Computed values

Be4TeO3 in P-43m by r2SCAN+D3(BJ) (remark: doubtful: it includes the strain energy of another functional's geometry) -> ΔE_mix vs. F-43m BeTe and F-43m BeO 774.7 meV atom⁻¹
Be2TeO in P-4m2 by DFT (PBEsol) (remark: doubtful: the cell and its end members may not have kept one structure) -> ΔE_mix vs. F-43m BeTe and F-43m BeO 664.9 meV atom⁻¹